Q: What does HSE give for the gallium–arsenic complex (Ga_As–As_Ga) in GaAs (gallium arsenide) (charge +1, spin 1/2, about Cs symmetry, nucleus: As with 4 Ga at 2.45 to 2.46 Å, 3.97 Å from the atom with the most spin, mean of 2 alike) (remark: probably depends on the cell's size; sensitive to the k-mesh; the isotropic part lacks core polarization; in a test radical the isotropic part was over 25% off the all-electron value)?
A: The isotropic ⁷⁵As hyperfine coupling a is 4.75 MHz and the axial ⁷⁵As hyperfine coupling b (A∥ = a + 2b) is 8.74 MHz.